Simulation summary

hybrid DFT (HSE06) gives ZnMnIn2F6 (Fm-3m) a computed min. direct gap of 3.71 eV.